Simulation summary

With B3LYP-D4/C-PCM, we obtain for the first TS in the aqueous-phase, NH₃-promoted hydrolysis of the Ge-Si bond of SiGe modeled as the cluster GeH(SiH₃)(OH)-SiH₃ (3 further explicit waters, etchant at 1 mol/L, associative path; at this point: Ge-O forms and H transfer) a distance between the central Ge and the leaving Si of 2.390 Å, an unsigned wavenumber of the imaginary mode of 653 cm^-1, an interatomic distance r(Ge-O) for the developing bond of 2.484 Å and a bond angle between the attacking and departing groups of 81 °.
Calculations on an O atom (bonded to 2 In, 1 Ga and 1 Zn; 3.10 Å from the defect) at an O vacancy with one H 3.8 Å away (charge -1; as H on metal; the missing O was bonded to 1 Ga and 2 Zn; the metals nearest to the vacant site are In at 1.6 Å, In at 1.8 Å, Zn at 1.9 Å, Zn at 3.5 Å and In at 3.6 Å) in amorphous In-Ga-Zn oxide (In:Ga:Zn = 5:1:3) with LAK on r²SCAN geometries (remark: such values missed their lab check; a learned potential made the glass; it may ionize in a larger cell; metals trap two of the electrons, and in HSE06 such forms are almost never as stable as charge +1) yield a ¹⁷O C_Q of 1.87 MHz.